Simulation summary

| Compound | Space group | System | Method | Remark | Volume [Å³/atom] |
|---|---|---|---|---|---|
| CoPdP | P4/nmm, #129 | - | r2SCAN+rVV10 | - | 12.3 |
| Cr2Mn3Al | P4/mmm, #123 | - | rSCAN | - | 11.1 |
| La2RhZnC | P4/mmm, #123 | - | PET-MAD-S 1.6 (machine-learned potential) | - | 22.2 |
| Ag2ZnSiS4 | I-4 | -0.8% uniaxial strain along [110] | DFT-r2SCAN | - | 20.7 |
| TlCu2InCl6 | R-3, #148 | under 2 GPa pressure | DFT-HSE06 | - | 25.8 |
| KAgC2 | P4/mmm, #123 | ε_biax = -0.75% in the (110) plane | PET-OMat-S (machine-learned potential) | - | 24.8 |
| CsScS2 | P63/mmc, #194 | -4.5% [1-100] uniaxial strain | DFT-PBEsol | - | 24.3 |
| RbMgAgTe2 | I-4m2, #119 | - | PET-OMat-S (machine-learned potential) | - | 33.0 |
| V5Pt | Cmmm, #65 | - | MACE-MPA-0 (machine-learned potential) | - | 13.7 |
| Mg6CdZnO8 | P4/mmm, #123 | - | DFT-HSE06 | - | 10.0 |
| Y2CuGa | Fm-3m | - | PET-OMAD-S (machine-learned potential) | - | 21.2 |
| ordered Sn0.5Ge0.5Se2 | C2, #5 | -1% [100] uniaxial strain | DFT-r2SCAN | - | 30.2 |
| SnZnSe2 | R3m, #160 | - | vdW-DF2 | - | 32.0 |
| Hg2SnSiSb4 | I-4, #82 | - | DFT-r2SCAN | - | 32.6 |
| ordered Mg0.5Zn0.5S | R3m, #160 | ε_biax = -3% in the (0001) plane | TM | - | 20.0 |
| Pt2AgB | P-3m1, #164 | - | DFT-r2SCAN | - | 14.5 |
| BaBO3 | P1, #1 | under 3 GPa pressure | DFT-PBEsol | - | 14.1 |
| N | Cmcm, #63 | +1.5% [010] uniaxial strain | rev-vdW-DF2 | doubtful: two programs disagree under rev-vdW-DF2 | 21.5 |
| La2NiPtBi2 | P-4m2 | - | MACE-MPA-0 (machine-learned potential) | - | 26.7 |
| AgAlSe2O8 | C2/m, #12 | - | GAM | - | 14.0 |
| N3SO2F | Cc | at 0.5 GPa | PET-OMAD-S+D3(BJ) (machine-learned potential) | - | 13.6 |
| In4GaAsSb4 | Imm2, #44 | under 1.5 GPa pressure | PET-OMat-S (machine-learned potential) | - | 32.6 |
| MgPtCuIn | F-43m, #216 | - | PBEsol+SOC | - | 16.0 |
| V2Sn | I4/mmm, #139 | ε_biax = -1% in the (100) plane | GAM | - | 15.6 |